{"compound": "Zn2SSe", "space_group": "Cm, no. 8", "system": "+1% [100] uniaxial strain", "method": "DFT (r2SCAN)", "volume per atom [Å3/atom]": 21.2}
{"compound": "La4Ir3Ge", "space_group": "Pmm2, no. 25", "system": "4.5 GPa", "method": "DFT-PBEsol", "volume per atom [Å3/atom]": 22.8}
{"compound": "W2S3Se", "space_group": "Cm, no. 8", "method": "GFN1-xTB (tight binding)", "remark": "doubtful: it relaxed to a cell whose proportions differ from the given one's by over 8%", "volume per atom [Å3/atom]": 17.3}
{"compound": "B20 PtAl", "method": "PET-OMat-S (machine-learned potential)", "volume per atom [Å3/atom]": 14.8}
{"compound": "MgFeCu2N", "space_group": "P4/mmm, no. 123", "method": "DFT (r2SCAN)", "volume per atom [Å3/atom]": 12.1}
{"compound": "MgAgAlSe3", "space_group": "Cm, no. 8", "method": "DFT-PBEsol", "volume per atom [Å3/atom]": 24.9}
{"compound": "W3GaC2", "space_group": "P63/mmc, no. 194", "system": "8 GPa", "method": "AM05", "volume per atom [Å3/atom]": 11.8}
{"compound": "Cr3Ni", "space_group": "Pm-3n, no. 223", "system": "+1% (001) biaxial strain", "method": "DFT (LDA)", "volume per atom [Å3/atom]": 10.8}
{"compound": "Ti2CoPd2Si4", "space_group": "P-3m1, no. 164", "method": "PET-OMAD-S (machine-learned potential)", "volume per atom [Å3/atom]": 15.3}
{"compound": "NbIrCuAl", "space_group": "P42/mmc", "method": "OFR2", "volume per atom [Å3/atom]": 14.5}
{"compound": "PtCu15", "space_group": "P-6m2, no. 187", "method": "hybrid DFT (HSE06)", "volume per atom [Å3/atom]": 12.3}
{"compound": "Sc2AgMg", "space_group": "Cmcm", "method": "PET-OMat-S (machine-learned potential)", "volume per atom [Å3/atom]": 21.5}
{"compound": "Ti3Te4", "space_group": "R-3", "system": "-2% biaxial strain in the (0001) plane", "method": "r2SCAN+D3(BJ)-ATM", "volume per atom [Å3/atom]": 27.6}
{"compound": "BaSrTi2O6", "space_group": "P4mm, no. 99", "system": "+0.8% (001) biaxial strain", "method": "DFT (r2SCAN)", "volume per atom [Å3/atom]": 12.5}
{"compound": "Hf5TiRh8In2", "space_group": "P2/m, no. 10", "method": "DFT-PBEsol", "volume per atom [Å3/atom]": 16.5}
{"compound": "Ca2Ir3As4", "space_group": "P4mm, no. 99", "system": "+0.75% [001] uniaxial strain", "method": "DFT (r2SCAN)", "volume per atom [Å3/atom]": 19.2}
{"compound": "Cd2WNbN4", "space_group": "P-6m2", "system": "at 5 GPa", "method": "PET-OMat-S (machine-learned potential)", "volume per atom [Å3/atom]": 11.6}
{"compound": "Li2CdSi", "space_group": "F-43m", "method": "DFT (r2SCAN)", "volume per atom [Å3/atom]": 15.9}
{"compound": "Ba2Na2Te2Se", "space_group": "C2/m, no. 12", "method": "DFT-PBEsol", "volume per atom [Å3/atom]": 36.5}
{"compound": "MgAl2GeO6", "space_group": "P-3m1, no. 164", "method": "r2SCAN+D3(BJ)", "volume per atom [Å3/atom]": 10.4}
{"compound": "Nb2TiMo", "space_group": "P4/mmm", "system": "+0.5% uniaxial strain along [001]", "method": "DFT (r2SCAN)", "volume per atom [Å3/atom]": 17.1}
{"compound": "Ca2V2Ni11Pd", "space_group": "I4/mmm, no. 139", "method": "PET-OMAD-S (machine-learned potential)", "volume per atom [Å3/atom]": 12.4}
{"compound": "MgNiGa5", "space_group": "P4/mmm, no. 123", "method": "DFT (r2SCAN)", "volume per atom [Å3/atom]": 16.2}
{"compound": "Mo2Co", "space_group": "I4/mcm", "system": "-1.5% uniaxial strain along [110]", "method": "DFT-PBEsol", "volume per atom [Å3/atom]": 13.5}